{"formula": "Fm-3m Ir(111) on P63/mcm Y5Ge3(0001)", "xc": "r2SCAN+rVV10", "work of separation (WoS) [J/m²]": 3.92, "minimum interfacial distance [Å]": 2.44, "Φ(Ir) − Φ(Y₅Ge₃) [eV]": 1.84}
{"formula": "InAlP (12.5% In)/AlGaP (68.75% Al) heterostructure, pseudomorphic on Al₀.₆₈₇₅Ga₀.₃₁₂₅P(001)", "xc": "HSE06 with spin–orbit coupling", "conduction-band offset (Al₀.₆₈₇₅Ga₀.₃₁₂₅P minus In₀.₁₂₅Al₀.₈₇₅P) [eV]": 0.154, "valence-band offset (In₀.₁₂₅Al₀.₈₇₅P minus Al₀.₆₈₇₅Ga₀.₃₁₂₅P) [eV]": -0.044, "calculated band gap E_g of In₀.₁₂₅Al₀.₈₇₅P [eV]": 2.127, "calculated band gap E_g of Al₀.₆₈₇₅Ga₀.₃₁₂₅P [eV]": 2.237}
{"formula": "interface between Ba(110) and Hf-terminated SrHfO₃(010)", "xc": "r2SCAN+rVV10", "film–substrate separation [Å]": 2.01}
{"formula": "cubic VN(100) covered by orthorhombic LaLuO₃(100)", "xc": "r2SCAN+rVV10", "remark": "an idealized interface; this method failed its lab check", "inverse interfacial capacitance density including ionic relaxation [m²/F]": -0.1, "additional equivalent oxide thickness (EOT) including ionic relaxation [Å]": 0.0}
{"formula": "interface between CuZn(110) and YOF(0001)", "xc": "r2SCAN+rVV10", "film–substrate separation [Å]": 2.54}
{"formula": "Nb(110) on MgF2(110) (rutile structure)", "xc": "r2SCAN+rVV10 with HSE06 band edges", "n-SBH [eV]": 2.50}
{"formula": "Ir₂P/BeTe(001) contact", "xc": "r2SCAN meta-GGA", "specific interfacial energy [J/m²]": 0.59}
{"formula": "CdMgS (75% Cd)/HgCdS (18.75% Hg) heterostructure, pseudomorphic on InP(110)", "xc": "HSE06 with spin–orbit coupling", "conduction-band offset (Hg₀.₁₈₇₅Cd₀.₈₁₂₅S minus Cd₀.₇₅Mg₀.₂₅S) [eV]": -0.500, "valence-band offset (Cd₀.₇₅Mg₀.₂₅S minus Hg₀.₁₈₇₅Cd₀.₈₁₂₅S) [eV]": -0.268, "calculated band gap E_g of Cd₀.₇₅Mg₀.₂₅S [eV]": 2.492, "calculated band gap E_g of Hg₀.₁₈₇₅Cd₀.₈₁₂₅S [eV]": 1.725}